GaI2 [C2], neutral I vacancy (site 2 of 2), 48-atom cell | r2SCAN meta-GGA | calculated largest Eg near the Fermi energy: 1.058 eV | calculated HOMO-LUMO energy gap ΔEHL: 1.058 eV
ordered Ba0.5Ca0.5Te2 [P4/nbm] | r2SCAN meta-GGA | V/N: 35.4 Å³/atom
Y2VPO8 [I-4m2], sulfur at the oxygen position (S_O) (next to 1 P), site fraction 1/24 | DFT-LDA (remark: doubtful: it includes the strain energy of another functional's geometry) | substitutional energy: 4.43 eV
Sc3Hf2Sb3 [P63/mcm] | r2SCAN meta-GGA | lattice constant a: 8.467 Å | cell length c: 5.791 Å
CdIn2O4 [I4_1/amd], germanium at the cadmium position (GeCd), site fraction 1/4 | r2SCAN meta-GGA | calculated largest Eg near the Fermi energy: 0.566 eV | calculated HOMO-LUMO energy gap ΔEHL: 0.538 eV
Ag2ZnSnO4 [Pc] | HSE06 hybrid DFT | average nearest-neighbor distance around Sn (CN = 4): 1.957 Å
Mg3VRh4 [P4/mmm], neutral vanadium vacancy defect (Va_V), 32-atom simulation cell | GGA-PBEsol | near-Fermi-level density of states (DOS, window half-width ≈ 0.4 eV): 0.621 states/eV per atom | net μ_spin per cell: 0.000 μ_B | maximum local spin moment: 0.000 μ_B
Nb2Co [I4/mcm], (101) surface, 9.6 Å film | GGA-PBEsol | near-Fermi-level density of states (DOS, window half-width ≈ 0.2 eV): 1.157 states/eV per atom
Sc3In2AlN6 [P2/m], neutral nitrogen vacancy defect (VN) (next to 2 In and 4 Sc), 24-atom cell, μi = μi(pure element) | BEEF-vdW (remark: doubtful: it includes the strain energy of another functional's geometry) | formation enthalpy: 2.23 eV
HgP2(100) surface [Pna2_1], 19.6 Å thick layer | HSE06 hybrid DFT | mean nearest-neighbor separation: 2.285 Å | film thickness (nucleus to nucleus): 17.53 Å | shortest interatomic distance: 2.169 Å
NaBa4B3N6 [Im-3m] | GW (G0W0@r2SCAN) | calculated largest Eg near the Fermi energy: 3.427 eV | calculated HOMO-LUMO energy gap ΔEHL: 3.427 eV
ZrBrCl, Se substituting for Cl in a sheet, 8.33% Se | GGA-PBEsol | net μ_spin per cell: 1 μ_B | maximum local spin moment: 0.235 μ_B
YSc4Ni5 [P4/mmm] | r2SCAN meta-GGA | near-Fermi-level density of states (DOS, window half-width ≈ 0.4 eV): 0.646 states/eV per atom
BaY3Ru(001) surface [Pmma], 19.9 Å thick layer | BEEF-vdW | near-Fermi-level density of states (DOS, window half-width ≈ 0.2 eV): 1.123 states/eV per atom
ScZr2N3 [P-3m1], (10-10) surface, 11.1 Å film | HSE06 hybrid DFT | near-Fermi-level density of states (DOS, window half-width ≈ 0.2 eV): 0.250 states/eV per atom
Sr2Cu2HfSe5 [C2/m] | r2SCAN meta-GGA (remark: doubtful: the gap is so narrow that the bands may be inverted) | me*: 0.38 m0